Crystal & Case & Functional & Remark & ω_harm [1/cm] \\
\hline
α-cristobalite SiO2(101) surface with 4.9 single silanol groups per nm² & band of the torsion of NH2 bonded to Mo (mixed with the skeletal bend at Mo bonded to two Cl, N and two O; wag of NH2 bonded to Mo; one mode per cell) at the reacting site after the step O-MoOCl3* + NH3 → O-MoOCl2(NH2)* + HCl (earlier: MoOCl4 binds at O-H and loses Cl as HCl), cell covering 1.6 square nanometres & GGA-PBEsol & such values missed their lab check in r2SCAN+rVV10; the product may have lower forms; less sure, as it couples to atoms that were held & 440 \\